DFT results

AM05 gives CuTi4Te8 (F-43m) a density of states within about 0.4 eV of the Fermi level of 0.732 states/eV per atom.

r2SCAN+rVV10 predicts that the (311) surface of Ni3Si (Pm-3m) (t_film = 5.2 Å) has a density of states within about 0.2 eV of the Fermi level of 0.831 states/eV per atom.

MS-B86bl gives the (001) surface of K4InBr5 (I4/m) (9.8 Å film) (remark: doubtful: it includes the strain energy of another functional's geometry) a surface energy of 0.06 J/m2.

PBEsol+DMFT gives Ir2WV (Imma) a largest lasting moment of a d shell in the paramagnet of 0.197 μB, a largest instantaneous moment of a d shell of 1.827 μB and a mass enhancement of the quasiparticles of 1.110.

AM05+U gives a neutral O vacancy in SrFeO6I (P312) (27-atom cell) (remark: not the ground state) a net spin moment of the cell of 15 μB and a largest spin moment on one atom of 4.266 μB.

TM gives Au4Sr2Ge3As (P-4m2) a density of states within about 0.4 eV of the Fermi level of 0.390 states/eV per atom.

r2SCAN meta-GGA gives BiSn2Cd2Sb3 (C2) a mean distance from Bi to its 4 nearest neighbours of 2.916 Å and a mean distance from Sb to its 4 nearest neighbours of 2.834 Å.

optB88-vdW predicts that the (110) surface of D03 WTa3 (Fm-3m) (t_film = 9.2 Å) has a work function of 4.98 eV.